DFT results

Calculations on Cs2CrCl5·4H2O [C2/c, monoclinic] with r2SCAN+U yield a NV (300 K) of 7.5e+20 cm^-3, a spacing between the uppermost valence band and the next one of like spin of 0.00 eV and a depth of the opposite-spin valence-band top below the VBM of 0.30 eV.
Calculations on Li6CrCl8 [I4/mmm, tetragonal] with r2SCAN+U yield a NV (300 K) of 9.6e+19 cm^-3, a spacing between the uppermost valence band and the next one of like spin of 1.33 eV and a depth of the opposite-spin valence-band top below the VBM of 2.75 eV.
Calculations on PmPuO4 [R-3m, rhombohedral] with r2SCAN meta-GGA yield a NV (300 K) of 2.3e+20 cm^-3, a spacing between the uppermost valence band and the next one of like spin of 0.00 eV and a depth of the opposite-spin valence-band top below the VBM of 0.78 eV.
Calculations on Na2Sc2PaSe6 [C2/m, monoclinic] with r2SCAN+rVV10 yield a NV (300 K) of 1.2e+21 cm^-3, a spacing between the uppermost valence band and the next one of like spin of 1.71 eV and a depth of the opposite-spin valence-band top below the VBM of 1.61 eV.
With r2SCAN+U+rVV10, we obtain for CrSbF10 [P21/c, monoclinic] a NV (300 K) of 1.2e+21 cm^-3, a spacing between the uppermost valence band and the next one of like spin of 0.00 eV and a depth of the opposite-spin valence-band top below the VBM of 0.55 eV.
Calculations on C14H26CoO20S2 [P-1, triclinic] with r2SCAN+U+rVV10 yield a NV (300 K) of 3.4e+20 cm^-3, a spacing between the uppermost valence band and the next one of like spin of 0.03 eV and a depth of the opposite-spin valence-band top below the VBM of 0.00 eV.
Calculations on K3CrF6 [Fm-3m, cubic] with r2SCAN+U yield a NV (300 K) of 3.5e+21 cm^-3, a spacing between the uppermost valence band and the next one of like spin of 0.00 eV and a depth of the opposite-spin valence-band top below the VBM of 2.43 eV.
Calculations on K2TlNpCl6 [P21/c, monoclinic] with r2SCAN+rVV10 yield a NV (300 K) of 7.4e+20 cm^-3, a spacing between the uppermost valence band and the next one of like spin of 0.00 eV and a depth of the opposite-spin valence-band top below the VBM of 2.16 eV.
With r2SCAN meta-GGA, we obtain for Ca3Cu3(AsO4)4 [C2, monoclinic] a NV (300 K) of 5.5e+20 cm^-3, a spacing between the uppermost valence band and the next one of like spin of 0.01 eV and a depth of the opposite-spin valence-band top below the VBM of 0.29 eV.
Calculations on NdTiO3 [Pnma, orthorhombic] with r2SCAN+U yield a NV (300 K) of 5.9e+20 cm^-3 and a spacing between the uppermost valence band and the next one of like spin of 0.00 eV.
Calculations on MgVP4O12 [C2/c, monoclinic] with r2SCAN+U yield a NV (300 K) of 6.1e+20 cm^-3 and a spacing between the uppermost valence band and the next one of like spin of 0.00 eV.
Calculations on MnGa2PuO8 [Cmmm, orthorhombic] with r2SCAN meta-GGA yield a NV (300 K) of 5.4e+19 cm^-3, a spacing between the uppermost valence band and the next one of like spin of 0.16 eV and a depth of the opposite-spin valence-band top below the VBM of 0.45 eV.
With r2SCAN+U, we obtain for Mn4B2S6O25 [P-3, trigonal] a NV (300 K) of 1.4e+21 cm^-3, a spacing between the uppermost valence band and the next one of like spin of 0.00 eV and a depth of the opposite-spin valence-band top below the VBM of 0.07 eV.
Calculations on Li4GeRuO6 [C2] with r2SCAN meta-GGA yield a NV (300 K) of 1.7e+20 cm^-3, a spacing between the uppermost valence band and the next one of like spin of 2.32 eV and a depth of the opposite-spin valence-band top below the VBM of 0.67 eV.
With r2SCAN meta-GGA, we obtain for NaYbGeO4 [Pnma, orthorhombic] a NV (300 K) of 1.5e+20 cm^-3, a spacing between the uppermost valence band and the next one of like spin of 0.00 eV and a depth of the opposite-spin valence-band top below the VBM of 0.40 eV.
With r2SCAN meta-GGA, we obtain for KCu(CO3)2 [R-3, rhombohedral] a NV (300 K) of 6.4e+20 cm^-3, a spacing between the uppermost valence band and the next one of like spin of 0.10 eV and a depth of the opposite-spin valence-band top below the VBM of 0.02 eV.